Q: What does r²SCAN+rVV10 give for the (110) surface plane of MgMnF4 (#15) (9.2 Å thick film)?
A: The electron affinity χ is 2.3 eV.

Task: estimate the WC result for the (11-20) surface of Li4BaAs2 (R-3m) (11.1 Å film).
Answer: electron affinity χ 2.8 eV

Q: What does PBEsol+D3 give for the (100) surface plane of ordered ZnS0.25Te0.75 (#121) (8.8 Å thick film)?
A: The electron affinity χ is 3.7 eV.

Q: What does HSE06 hybrid DFT give for the (010) surface of NaO2Br (P21/c) (11.3 Å film)?
A: The electron affinity χ is 1.7 eV.

Task: estimate the DFT (PBEsol) result for the (010) surface plane of ordered Cd0.4Zn0.6S (#8) (3.9 Å thick film).
Answer: electron affinity χ 3.6 eV

Q: What does r2SCAN meta-GGA give for the (11-20) surface plane of PdZnF6 (#148) (7.5 Å thick film)?
A: The electron affinity χ is 8.2 eV.

Task: estimate the r2SCAN meta-GGA result for the (100) surface plane of Ga2STe2 (#44) (6.2 Å thick film).
Answer: electron affinity χ 4.0 eV

Task: estimate the r2SCAN meta-GGA result for the (100) surface plane of CuBiS2 (#43) (5.7 Å thick film).
Answer: electron affinity χ 4.8 eV

Q: What does r2SCAN meta-GGA give for the (010) surface plane of ZnSe (#59) (12.3 Å thick film)?
A: The electron affinity χ is 3.7 eV.
Experiment gives ZnSe (cubic, F-43m) an electron affinity of 4.09 eV.

Q: What does HSE12s give for the (100) surface plane of AlB2PAs2 (#44) (3.5 Å thick film)?
A: The electron affinity χ is 3.9 eV.

Task: estimate the DFT (PBEsol) result for the (001) surface plane of pseudobrookite Sc2TiO5 (15.0 Å thick film).
Answer: electron affinity χ 4.2 eV

Task: estimate the SOGGA result for the (001) surface of Sr2Sn (Pnma) (10.0 Å film).
Answer: electron affinity χ 2.4 eV